Relaxed structures from a DFT study of Cl on As's site in InAl3As4 (P-43m)

They can include metastable forms and reference structures, such as a clean host or a free molecule. Learned potentials proposed many of the starting structures, and made any amorphous part.

A periodic cell (Al18As23ClIn6), relaxed in DD-RSH-CAM with forces of up to 0.11 eV/Å left:
48
Lattice="-5.7807 -5.7807 5.7807 -5.7807 5.7807 5.7807 -5.7807 0 -11.5614" pbc="T T T"
As -7.163 1.456 -7.368
Al -8.572 -2.552 -5.946
Al -8.605 2.814 -5.868
In -5.635 0.014 -5.778
In -10.981 5.53 -5.211
Cl -10.243 -3.258 -4.478
As -7.231 -1.41 -4.27
As -10.063 1.533 -4.285
Al -5.843 -2.934 -2.882
Al -8.673 0.053 -2.885
Al -5.714 2.815 -2.871
Al -11.72 -2.56 -2.786
Al -11.662 2.816 -2.844
Al -2.738 0.004 -2.747
As -7.504 -4.398 -1.725
As -4.283 -1.534 -1.534
As -7.255 1.483 -1.469
As -10.079 4.123 -1.472
As -10.037 -1.435 -1.445
As -13.197 1.466 -1.429
Al -8.654 -2.957 -0.042
In -5.752 -0.053 0.025
In -11.613 0.008 0.073
Al -8.658 2.837 0.05
As -13.014 -1.66 1.49
As -7.291 -1.567 1.498
As -4.257 1.536 1.459
As -7.285 4.279 1.506
As -9.926 -4.324 1.569
As -10.075 1.486 1.551
Al -14.73 -0.289 2.603
Al -2.846 0.031 2.774
Al -8.684 -0.058 2.879
Al -5.792 2.873 2.87
Al -5.845 -2.972 2.951
As -4.308 -1.394 4.132
As -7.314 1.489 4.235
As -10.038 -1.543 4.292
As -4.274 4.21 4.262
As -7.003 -4.468 4.559
Al -8.584 -2.951 5.732
In -11.672 -0.004 5.655
In -5.783 0.032 5.755
Al -8.706 2.853 5.753
As -10.178 1.499 7.225
As -7.399 -1.375 7.254
As -7.299 4.208 7.26
Al -8.826 0.036 8.659

A periodic cell (Al18As23ClIn6, charge -1, net moment 1 μB), relaxed in DD-RSH-CAM:
48
Lattice="-5.7807 -5.7807 5.7807 -5.7807 5.7807 5.7807 -5.7807 0 -11.5614" pbc="T T T"
As -7.181 1.445 -7.378
Al -8.556 -2.558 -5.944
Al -8.611 2.822 -5.868
In -5.631 -0.002 -5.815
Cl -10.273 -3.148 -4.486
As -7.209 -1.421 -4.267
As -10.06 1.533 -4.281
Al -8.671 0.042 -2.894
Al -5.724 2.822 -2.895
Al -11.729 -2.559 -2.772
Al -2.754 0.017 -2.77
Al -11.655 2.828 -2.847
As -7.463 -4.383 -1.68
As -4.271 -1.532 -1.533
As -7.259 1.485 -1.487
As -10.047 4.128 -1.5
As -10.037 -1.428 -1.439
As -13.177 1.454 -1.416
Al -8.643 -2.944 -0.037
In -5.763 -0.059 0.002
Al -8.66 2.84 0.04
In -11.618 -0.013 0.106
In -16.788 -0.145 0.515
As -4.271 1.518 1.444
As -9.944 -4.324 1.539
As -13.055 -1.65 1.52
As -7.291 -1.552 1.507
As -7.282 4.282 1.497
As -10.064 1.485 1.554
Al -14.751 -0.164 2.59
Al -2.848 0.014 2.748
Al -8.688 -0.053 2.893
Al -11.603 2.835 2.925
Al -5.795 2.86 2.854
Al -5.841 -2.957 2.956
As -4.301 -1.383 4.142
As -7.318 1.493 4.246
As -10.051 -1.541 4.289
As -4.299 4.177 4.254
As -7.045 -4.45 4.524
Al -8.607 -2.954 5.721
In -11.641 0.027 5.678
In -5.788 0.031 5.767
Al -8.705 2.856 5.776
As -7.288 4.201 7.243
As -7.419 -1.376 7.261
As -10.149 1.506 7.27
Al -8.831 0.021 8.698

A periodic cell (Al18As23ClIn6, charge -2), relaxed in DD-RSH-CAM:
48
Lattice="-5.7807 -5.7807 5.7807 -5.7807 5.7807 5.7807 -5.7807 0 -11.5614" pbc="T T T"
As -7.054 -1.249 -10.196
As -7.373 1.513 -7.254
Al -8.989 -3.101 -6.044
In -5.879 -0.079 -5.793
Al -8.768 2.942 -5.81
In -11.286 -4.633 -5.493
As -7.452 -1.683 -4.388
As -10.056 1.503 -4.276
Cl -9.366 -4.613 -3.455
Al -11.864 -3.086 -3.218
Al -11.571 2.946 -2.978
Al -5.835 -2.913 -2.917
Al -8.722 -0.11 -2.945
Al -2.871 -0.031 -2.903
Al -5.756 2.799 -2.93
Al -14.521 0.046 -2.778
As -10.192 -1.678 -1.697
As -7.312 1.437 -1.55
As -12.996 1.532 -1.551
As -4.278 -1.52 -1.521
As -10.04 4.155 -1.407
As -15.987 -1.264 -1.274
Al -8.744 -2.924 -0.091
In -11.529 -0.062 -0.09
In -5.754 0.029 -0.001
Al -8.639 2.801 0.053
As -7.382 -1.459 1.408
As -10.061 -4.364 1.454
As -12.987 -1.599 1.476
As -10.083 1.455 1.508
As -4.272 1.587 1.499
As -7.23 4.246 1.526
Al -5.885 -2.799 2.833
Al -2.842 0.026 2.789
Al -8.682 0.016 2.902
Al -5.701 2.983 3.016
Al -14.028 -0.35 3.307
As -4.338 -1.379 4.129
As -7.34 -4.225 4.203
As -10.111 -1.493 4.235
As -7.299 1.554 4.276
As -12.862 1.465 4.487
Al -8.706 -2.845 5.709
In -5.806 0.026 5.775
Al -8.55 3.026 5.836
In -11.354 0.007 5.977
As -7.466 -1.368 7.242
As -9.965 1.666 7.392

A periodic cell (Al18As23ClIn6, charge +1, net moment 1 μB), relaxed in DD-RSH-CAM:
48
Lattice="-5.7807 -5.7807 5.7807 -5.7807 5.7807 5.7807 -5.7807 0 -11.5614" pbc="T T T"
As -7.274 1.485 -7.312
Al -8.57 -2.728 -5.875
In -5.747 0.037 -5.778
Al -8.701 2.88 -5.825
In -11.517 5.699 -5.747
As -7.256 -1.464 -4.271
As -10.064 1.512 -4.286
Cl -9.895 -3.855 -4.114
Al -8.675 0.03 -2.9
Al -2.873 -0.008 -2.873
Al -11.606 2.88 -2.925
Al -5.769 2.878 -2.887
Al -11.66 -2.727 -2.792
As -7.292 -4.273 -1.517
As -10.04 -1.473 -1.485
As -4.284 -1.514 -1.52
As -13.097 1.489 -1.496
As -7.289 1.51 -1.512
As -10.101 4.248 -1.51
Al -8.671 -2.892 0.013
In -11.553 0.031 0.012
In -5.785 -0.017 -0.019
Al -8.668 2.881 -0.001
As -10.032 -4.273 1.513
As -13.053 -1.539 1.453
As -7.275 -1.518 1.503
As -10.048 1.504 1.512
As -4.288 1.486 1.483
As -7.301 4.28 1.49
Al -2.901 -0.013 2.85
Al -5.802 -2.935 2.889
Al -8.666 -0.02 2.885
Al -11.548 2.885 2.875
Al -5.807 2.868 2.853
Al -14.304 -0.179 3.022
As -4.292 4.232 4.219
As -7.251 -4.326 4.309
As -10.047 -1.519 4.271
As -4.309 -1.496 4.252
As -7.301 1.5 4.257
Al -8.671 -2.934 5.76
In -11.556 -0.026 5.776
In -5.789 0.023 5.76
Al -8.698 2.867 5.757
As -7.303 -1.486 7.243
As -10.074 1.487 7.275
As -7.336 4.237 7.267
Al -8.708 -0.016 8.659
